Computed values

SevenNet-l3i5+D3(BJ) (machine-learned potential) predicts that Cd7HgO8 [Cmmm] has a volume of 13.5 Å³ per atom.
r2SCAN+D3(BJ) predicts that HfNbS$_{2}$Te$_{2}$ [P2/m] has a volume of 24.6 Å³ per atom.
HSE06 hybrid DFT gives a Cr$_{Sc}$ center in wolframite-type scandium tantalate (1 of 4 replaced) a cell parameter a of 4.747 Å, a unit-cell edge length b of 5.651 Å, a unit-cell edge length c of 5.084 Å, an average bond length at the dopant site (6 nearest neighbors) of 2.022 Å and a volume change per atom of -2.173 %.
DFT-LDA gives the (1 1 0) facet of Ta$_{3}$Ru$_{2}$Al [P4/mmm] (6.3 Å thin film) a density of states within about 0.2 eV of the Fermi energy of 0.753 states/eV per atom.
SOGGA gives the (11-20) facet of NiCuAl$_{2}$ [R3m] (8.2 Å thin film) an E$_{vac}$ − E$_{F}$ of 4.27 eV.
mBEEF gives PdNb$_{2}$S$_{6}$ [C2/m] a density of states within about 0.4 eV of the Fermi energy of 0.117 states/eV per atom.
rev-vdW-DF2 gives Sr$_{6}$TeSe$_{2}$I$_{6}$ [C2/m] a volume of 39.5 Å³ per atom.
r2SCAN meta-GGA gives the (1 1 0) facet of V$_{5}$Mo$_{3}$ [P4/mmm] (4.3 Å thin film) an E$_{vac}$ − E$_{F}$ of 4.59 eV.